Formula	System	Functional	Remark	Final-state component of the Zn 2p3/2 CLS (referenced to the substrate line) [eV]
hydroxylated wurtzite ZnO(0001) (5.6 bridging OH/nm²)	surface Zn atom (bonded to 4 O; 1.3 Å below the adsorbate-free surface's top heavy atom; one of 2 alike) beside the adsorbed product of the step OH* + H2S → SH* + H2O, adsorption density 0.92 nm⁻²	r2SCAN ΔSCF on r2SCAN+rVV10 geometries	its lab check passed, but had no case like this; the slab has an unscreened polarization field; the product may have lower forms	0.20